compound & space group & system & theory & remark & result \\
\hline
TiSi & Cmmm & - & r2SCAN & - & average DOS within approximately ±0.2 eV of the Fermi level 0.511 states/eV per atom; mean carrier speed at the Fermi energy 4.994 10⁵ m/s \\
NiCu2Zn & P4/mmm & +2% biaxial strain in the (001) plane, other dimensions held & PBE & - & average DOS within approximately ±0.2 eV of the Fermi level 0.288 states/eV per atom; mean carrier speed at the Fermi energy 6.327 10⁵ m/s \\
Ti$_{3}$NbSi$_{4}$ & #47 & - & PBEsol & - & average DOS within approximately ±0.2 eV of the Fermi level 0.577 states/eV per atom \\
CSi$_{7}$ & #215 & - & PBE & doubtful & average DOS within approximately ±0.2 eV of the Fermi level 0.048 states/eV per atom \\
NaCl-type erbium monosulfide & - & -1.2% strain applied along the [001] axis & WC & not the ground state & average DOS within approximately ±0.2 eV of the Fermi level 7.463 states/eV per atom; mean carrier speed at the Fermi energy 0.314 10⁵ m/s; spin polarization ratio near the Fermi energy -97.48 %; highest spin magnetic moment among all atomic sites 2.293 Bohr magnetons \\
Mo$_{2}$ReTaP$_{4}$ & #25 & (001) biaxial strain, ε = +2% & PBE & - & average DOS within approximately ±0.2 eV of the Fermi level 0.435 states/eV per atom; ΔE vs. the undeformed cell 14.56 meV atom⁻¹; mean in-plane stress (negative in compression) 7.658 GPa \\
ReMoSe$_{4}$ & - & sheet, uniaxial Δa/a$_{0}$ = +1.5%, with a the shortest lattice vector & rev-vdW-DF2 & - & average DOS within approximately ±0.2 eV of the Fermi level 0.502 states/eV per atom; ΔE vs. the undeformed cell 1.918 meV atom⁻¹; uniaxial stress (tension positive) 1.233 N/m \\
CoNiSeTe & - & sheet & PBE & doubtful & average DOS within approximately ±0.2 eV of the Fermi level 0.925 states/eV per atom \\
ε-ZrH2 & I4/mmm & - & PBE & - & average DOS within approximately ±0.2 eV of the Fermi level 0.215 states/eV per atom; mean carrier speed at the Fermi energy 4.182 10⁵ m/s; ħω_p (directional average) 3.626 eV; ω$_{p}$ (basal plane) 3.569 eV; unscreened plasma frequency along c 3.736 eV; ρ × λ (directional average) 19.52 10⁻¹⁶ Ω m² \\
VTa$_{3}$C$_{4}$ & #12 & - & PBEsol & - & average DOS within approximately ±0.2 eV of the Fermi level 0.425 states/eV per atom \\
In$_{2}$Cu$_{3}$Ag & #38 & (001) biaxial strain, ε = +2.4% & PW91 & - & average DOS within approximately ±0.2 eV of the Fermi level 0.269 states/eV per atom \\
GaAuSSe & #160 & - & PBE+D3(BJ) & - & average DOS within approximately ±0.2 eV of the Fermi level 0.181 states/eV per atom; mean carrier speed at the Fermi energy 3.351 10⁵ m/s \\
Ni$_{6}$PtFe & #123 & - & WC & - & average DOS within approximately ±0.2 eV of the Fermi level 1.202 states/eV per atom; spin polarization ratio near the Fermi energy -64.40 %; highest spin magnetic moment among all atomic sites 2.893 Bohr magnetons \\
WNbS$_{2}$Se$_{2}$ & #187 & +3% strain applied along the [11$\bar{2}$0] axis & GFN1-xTB (tight binding) & - & average DOS within approximately ±0.2 eV of the Fermi level 0.742 states/eV per atom; ΔE vs. the undeformed cell 2.715 meV atom⁻¹; uniaxial stress σ (positive in tension) 2.565 GPa \\
Sr2ZrNbO6 & P4/mmm & - & PBEsol & - & average DOS within approximately ±0.2 eV of the Fermi level 0.212 states/eV per atom \\
AsNbSe$_{4}$ & - & sheet, in the AsNbS$_{4}$ lattice & PBE & - & average DOS within approximately ±0.2 eV of the Fermi level 0.291 states/eV per atom \\
NiAs-type molybdenum mononitride & - & (10$\bar{1}$0) biaxial strain, ε = +2.25% & PBEsol & - & average DOS within approximately ±0.2 eV of the Fermi level 0.524 states/eV per atom; mean carrier speed at the Fermi energy 6.415 10⁵ m/s \\
PCoO$_{3}$ & #99 & at 5 GPa & PBE+rVV10L+U & - & average DOS within approximately ±0.2 eV of the Fermi level 0.067 states/eV per atom \\
ordered Zr$_{0.5}$Hf$_{0.5}$C & #166 & - & optB86b-vdW & - & average DOS within approximately ±0.2 eV of the Fermi level 0.147 states/eV per atom \\
TiWTe4 & P-6m2 & on the lattice of NbWTe4 & r2SCAN+rVV10 & - & average DOS within approximately ±0.2 eV of the Fermi level 0.240 states/eV per atom \\
AlB2-type titanium diboride & - & - & revPBE & - & average DOS within approximately ±0.2 eV of the Fermi level 0.130 states/eV per atom \\
Sr2MnFeO6 & P4/mmm & - & PBEsol & doubtful & average DOS within approximately ±0.2 eV of the Fermi level 0.252 states/eV per atom; spin polarization ratio near the Fermi energy 46.62 % \\
IrPd$_{3}$ & #15 & in the Pd$_{3}$Ni lattice & r2SCAN & - & average DOS within approximately ±0.2 eV of the Fermi level 1.321 states/eV per atom \\
Ag$_{4}$AsI & #139 & in the Na$_{4}$AsI lattice & PBE & - & average DOS within approximately ±0.2 eV of the Fermi level 0.317 states/eV per atom \\
NbBiPb$_{2}$O$_{6}$ & #123 & - & WC & - & average DOS within approximately ±0.2 eV of the Fermi level 0.181 states/eV per atom \\
HgSnTeSe & - & sheet, uniaxial strain of +0.75% in the sheet plane, transverse to the shortest primitive vector & PBE & doubtful: the k-mesh, or the interpolation on it, may be too coarse & average DOS within approximately ±0.2 eV of the Fermi level 0.369 states/eV per atom \\
Nb$_{4}$TiC$_{2}$N$_{3}$ & #166 & at 2.5 GPa & PBE & doubtful & average DOS within approximately ±0.2 eV of the Fermi level 0.396 states/eV per atom \\
Fe (elemental iron) & #225 & (001) biaxial strain, ε = +1.6% & PBEsol & doubtful & average DOS within approximately ±0.2 eV of the Fermi level 1.660 states/eV per atom; mean carrier speed at the Fermi energy 3.674 10⁵ m/s; ΔE vs. the undeformed cell 7.035 meV atom⁻¹; mean in-plane stress (negative in compression) 7.256 GPa \\
AgW & #65 & - & rVV10 & - & average DOS within approximately ±0.2 eV of the Fermi level 0.706 states/eV per atom; mean carrier speed at the Fermi energy 5.643 10⁵ m/s \\
WMoN2 & P3m1 & +3.6% uniaxial strain along [11-20] & r2SCAN & - & average DOS within approximately ±0.2 eV of the Fermi level 0.340 states/eV per atom \\
IrMoSi & #216 & - & LDA & - & average DOS within approximately ±0.2 eV of the Fermi level 0.711 states/eV per atom; mean carrier speed at the Fermi energy 3.945 10⁵ m/s \\
Ni2AgSn & Fm-3m & - & RPBE & - & average DOS within approximately ±0.2 eV of the Fermi level 0.621 states/eV per atom; mean carrier speed at the Fermi energy 5.709 10⁵ m/s \\